First-principles data

Within DFT (PBEsol), Ni5In2 (Cccm) is found to have an electronic density of states near the Fermi level (within about 0.4 eV) of 1.012 states/eV per atom. Within DFT (PBEsol), YIrAgAl5 (C2/m) (+2% axial strain along [010] at fixed cross-section) is found to have an electronic density of states near the Fermi level (within about 0.4 eV) of 0.350 states/eV per atom, a ΔE vs. the undeformed cell of 3.780 meV atom⁻¹ and a uniaxial stress (tension positive) of 3.190 GPa.